First-principles data

formula; system; method; remark; d(Si-Si) of the new bond, product [Å]
Si(111):H; "reaction Si(SiH3)4(g) + H* → Si(SiH3)3* + SiH4(g) (exchange with a surface group; the two bonds swap partners) at a surface Si atom, 1.15 nm² surface cell"; r2SCAN+rVV10; -; 2.37
hydrogen-terminated (100) surface of Si₀.₅Ge₀.₅ (2×1 reconstruction, one H per dimer atom); "reaction Si-H* + Si2Cl6 → Si-Si(SiCl3)Cl2* + HCl (ligand exchange on a hydrogen-ended surface; SiCl3 = trichlorosilyl), 1.22 nm² surface cell"; r2SCAN+rVV10; one random arrangement of the alloy; 2.34